Experiment gives ZnMoO4 (P-1) a formation enthalpy of -1139.7 kJ/mol. When wolframite-type ZnMoO4 is calculated with DFT (PBEsol), the formation energy from the elements is -1.85 eV atom⁻¹.